Calculated properties

the (110) Ta₂NbWC₄ surface (P4mm) (4.4 Å thick film) was studied in PBEsol, where its WF equals 3.64 eV. the (001) AgS₂ surface (Pa3̄) (6.1 Å thick film) was studied in vdW-DF-cx, where its average DOS within approximately ±0.2 eV of the Fermi level equals 0.811 states/eV per atom. the (100) ScCoBN surface (P4/nmm) (4.9 Å thick film) was studied in vdW-DF3-opt2, where its WF equals 4.33 eV. A neutral Ru-on-Ta antisite defect (Ru_Ta) (site 4 of 4) in Ta₁₅Ru (Pm3̄m) (supercell of 32 atoms, under ruthenium-rich conditions) was studied in PBEsol, where its defect formation energy equals -0.90 eV. A Zn-on-Ni substitution (Zn_Ni) in Ni₃CuS₈ (R3̄) (1 out of 6) was studied in HSE06 (remark: doubtful: the cells may be in different spin or electronic states, so their differences needn't come from the stated change), where its average DOS within approximately ±0.4 eV of the Fermi level equals 0.095 states/eV per atom. the (100) SrCaNb₂O₆ surface (I4̄2m) (8.4 Å thick film) was studied in r2SCAN, where its average DOS within approximately ±0.2 eV of the Fermi level equals 0.407 states/eV per atom. Within r2SCAN, a Pb-on-Na substitution (Pb_Na) in NaVO₂F₂ (P2₁) (1 out of 4) is found to have a ΔE_sub of 1.62 eV. Within r2SCAN, a neutral vacancy on the Li sublattice (V_Li) in Li₂CaGe (Fm3̄m) (64-atom host supercell) is found to have an average displacement of first-nearest-neighbor atoms away from the defect site of -0.171 angstrom and a greatest distance moved by any host atom of 0.453 angstrom. Within r2SCAN, the (001) surface of KNO2 (P21/c) (10.1 Å film) is found to have an ionization potential (IP) of 5.39 eV. A Cd-on-Ir substitution (Cd_Ir) in IrSn (P3̄m1) (1 out of 18) was studied in r2SCAN, where its cell parameter a equals 4.019 angstrom, its c equals 5.624 angstrom, its doped-site bond distance d_avg, averaged over the 8 nearest neighbours equals 2.857 angstrom and its per-atom volume change ΔV/V0 equals 1.340 %. Within HSE06, Ni₇Li₃Cu₂ (Pmm2) (remark: doubtful: it includes the strain energy of another functional's geometry) is found to have an E_f of -0.02 eV per atom. Within r2SCAN, a neutral vacancy on the P sublattice (V_P) (site 1 of 4) in InGa₅P₆ (Pmm2) (24-site supercell, all Δμ = 0 relative to the elemental phases) is found to have a defect formation energy of 3.89 eV.